Q: What does one-shot HSE06 on r²SCAN+rVV10 orbitals and geometries give for an unsupported w-AlN(10-10) film (P6_3mc, 6 cation layers) (unterminated 3×2 slab cell, 92 Å², 1 Ga replacing Al, dopants in the middle of the slab) (remark: not checked against measurements; the k-mesh can miss a band edge)?
A: The ionisation potential averaged over the two faces is 6.45 eV, the electron affinity χ (two-surface average) is 2.49 eV and the theoretical VBM–CBM gap (counting any surface states) is 3.97 eV.

Task: estimate the r²SCAN+rVV10 result for a free-standing (010) film of 6 cation layers cut from polar orthorhombic (Pca21) Hf0.5Zr0.5O2 (polar axis c, Hf and Zr in alternate planes, 1×2 cell, bare) (remark: the same calculation in HSE06 missed its lab check; it may have no barrier to the lower form; only metastable; the k-mesh can miss a band edge).
Answer: bulk-referenced ionization potential on the side with the higher vacuum level 8.49 eV and ionization energy from the bulk VBM at the surface with the lower vacuum level 7.69 eV